formula & symmetry & method & degree of spin polarisation around E$_{F}$ [%] \\
\hline
Ir5 Ni1 Ti4 & P4/mmm & RPBE & -6.33 \\